Q: What does HSE06 give for the (100) surface of Bi6MgNb3O18 (P1) (ending in O over Bi, from the bulk band edges)?
A: The VBM depth below vacuum is 6.82 eV.

Q: What does r²SCAN give for zircon-type lutetium orthovanadate(101) (I41/amd, No. 141) (top layer Lu, then 2 O, from the bulk band edges)?
A: The VBM depth below vacuum is 6.35 eV.

Q: What does r²SCAN+rVV10 give for Ba2Bi2O2S3(001) (C2/m, No. 12) (top layer half a layer of S, then Bi, from the bulk band edges)?
A: The VBM depth below vacuum is 5.25 eV.

Q: What does HSE06 give for the (010) surface of La2NiMnO6 (P21/c) (ending in 2 O over La2NiMnO2, from the bulk band edges)?
A: The VBM depth below vacuum is 6.50 eV.

Q: What does r²SCAN give for GdY15O24(001) (C2, No. 5) (top layer YO2, then O, 2 Y, O, YO2, YO3 and GdY, from the bulk band edges)?
A: The VBM depth below vacuum is 5.20 eV.

Task: estimate the r²SCAN+rVV10 result for monoclinic germanium phosphide(20-1) (C2/m, No. 12) (top layer P, then 2 P, from the bulk band edges).
Answer: VBM depth below vacuum 4.95 eV

Q: What does r²SCAN+U give for the (001) surface of Sr3CoRuO6 (C2/c) (ending in O over SrCo, from the bulk band edges)?
A: The VBM depth below vacuum is 3.18 eV.

Q: What does HSE06 give for calcite-type indium borate(10-14) (top layer O, then InBO, from the bulk band edges)?
A: The VBM depth below vacuum is 8.46 eV.